Computed values

[optB88-vdW on rev-vdW-DF2 geometries] surface-hydroxylated alpha-Al2O3(0001) with bridged OH groups at an areal density of 15.3 nm⁻², ordered monolayer of the silanetriol C10H7F17O3Si (O-H* + R-Si(OH)3 → O-Si(OH)2R* + H2O, R = 1H,1H,2H,2H-perfluorodecyl) (remark: this kind of calculation missed its lab check; the silanes aren't cross-linked): packing density with the lowest energy per molecule (out of 2.56 and 3.41) = 2.56 molecules/nm²
[r²SCAN+rVV10 on rev-vdW-DF2 geometries] clean copper (100) surface, ordered monolayer of the amine C4H11N (R-NH2 → RNH2*, R = butyl) (remark: this kind of calculation missed its lab check; at one density or more, not every molecule is bonded to the surface): packing density with the lowest energy per molecule (out of 3.94, 4.51 and 5.26) = 3.94 molecules/nm²
[r²SCAN+rVV10 on rev-vdW-DF2 geometries] SiO2(101) (α-cristobalite, 4.9 single Si-OH/nm²), ordered monolayer of the silanetriol C11H27NO3Si (O-H* + R-Si(OH)3 → O-Si(OH)2R* + H2O, R = 11-aminoundecyl) (remark: this kind of calculation missed its lab check; the silanes aren't cross-linked): packing density with the lowest energy per molecule (out of 2.45 and 4.9) = 2.45 molecules/nm²
[rev-vdW-DF2] clean ruthenium (0001) surface, ordered monolayer of the alcohol C4H10O (R-OH → RO* + ½ H2, R = butyl) (remark: this kind of calculation missed its lab check): packing density with the lowest energy per molecule (out of 3.97, 4.54 and 5.29) = 3.97 molecules/nm²
[BEEF-vdW on rev-vdW-DF2 geometries] clean TiN(100) surface, ordered monolayer of the thiol C6H6S (R-SH → RS* + ½ H2, R = phenyl) (remark: this kind of calculation missed its lab check): packing density with the lowest energy per molecule (out of 3.2, 3.74 and 4.48) = 3.20 molecules/nm²
[optB88-vdW on rev-vdW-DF2 geometries] clean molybdenum (110) surface, ordered monolayer of the amine C4H11N (R-NH2 → RNH2*, R = butyl) (remark: this kind of calculation missed its lab check): packing density with the lowest energy per molecule (out of 3.58, 4.09 and 4.77) = 3.58 molecules/nm²
[BEEF-vdW on rev-vdW-DF2 geometries] bare monoclinic ZrO2(-111), ordered monolayer of the phosphonic acid C10H6F17O3P (R-PO(OH)2 → RPO3H* + H*, R = 1H,1H,2H,2H-perfluorodecyl, H* on a surface anion) (remark: this kind of calculation missed its lab check; at one density or more, protons moved, so the layer isn't quite the equation's product): packing density with the lowest energy per molecule (out of 2.25 and 3.38) = 2.25 molecules/nm²
[BEEF-vdW on rev-vdW-DF2 geometries] clean tungsten (110) surface, ordered monolayer of the sulfonic acid C6H6O3S (R-SO3H → RSO3* + ½ H2, R = phenyl) (remark: this kind of calculation missed its lab check): packing density with the lowest energy per molecule (out of 3.54, 4.04 and 4.72) = 4.04 molecules/nm²
[r²SCAN+rVV10 on rev-vdW-DF2 geometries] bare monoclinic HfO2(-111), ordered monolayer of the phosphonic acid C6H6F9O3P (R-PO(OH)2 → RPO3H* + H*, R = 1H,1H,2H,2H-perfluorohexyl, H* on a surface anion) (remark: this kind of calculation missed its lab check; at one density or more, protons moved, so the layer isn't quite the equation's product): packing density with the lowest energy per molecule (out of 2.29 and 3.44) = 2.29 molecules/nm²
[BEEF-vdW on rev-vdW-DF2 geometries] clean Cu2O(111) surface, ordered monolayer of the thiol C11H24OS (R-SH → RS* + H*, R = 11-hydroxyundecyl, H* on a surface anion) (remark: this kind of calculation missed its lab check; a non-stoichiometric surface may be more stable; at one density or more, the molecules pull a cation off the surface, and may etch it; at one density or more, includes a rearrangement of the surface): packing density with the lowest energy per molecule (out of 3.23 and 4.84) = 3.23 molecules/nm²
[r²SCAN+rVV10 on rev-vdW-DF2 geometries] bare monoclinic WO3(001), ordered monolayer of the sulfonic acid C12H26O3S (R-SO3H → RSO3* + H*, R = dodecyl, H* on a surface anion) (remark: this kind of calculation missed its lab check; at one density or more, protons moved, so the layer isn't quite the equation's product): packing density with the lowest energy per molecule (out of 1.84 and 3.69) = 3.69 molecules/nm²
[BEEF-vdW on rev-vdW-DF2 geometries] pristine anatase TiO2(101), ordered monolayer of the carboxylic acid C11H5F17O2 (R-COOH → RCOO* + H*, R = 1H,1H,2H,2H-perfluorodecyl, H* on a surface anion) (remark: this kind of calculation missed its lab check): packing density with the lowest energy per molecule (out of 2.07, 2.58 and 3.45) = 3.45 molecules/nm²